HSE06 run on ScPdCu3Ni (R3m, rhombohedral) finished: computed bandgap = 0.00 eV
HSE06 run on CsNaPo (P4/nmm, tetragonal) finished: computed bandgap = 2.05 eV
PBEsol+SOC run on BaLuCuFeO5 (P4mm, tetragonal), +1.5% axial strain in the [110] direction (remark: not the ground state) finished: computed bandgap = 0.00 eV
HSE06 run on In4PAsSb2 (I-42m) finished: computed bandgap = 0.36 eV